First-principles data

compound  symmetry  functional  remark  energy of formation [eV/atom]
Au$_{5}$MnNi$_{6}$  Pmm2  MACE-MPA-0 (machine-learned potential)  -  0.12
N$_{3}$ScY$_{2}$  P$\bar{3}$m1  r2SCAN meta-GGA  -  -2.00
Ge$_{2}$Ni$_{2}$PdPt  P2$_{1}$/m  N12  doubtful: it includes the strain energy of another functional's geometry  -0.59
ordered Ta$_{1.5}$Nb$_{2.5}$W$_{3}$  Amm2  PET-MAD-S 1.6 (machine-learned potential)  -  -0.04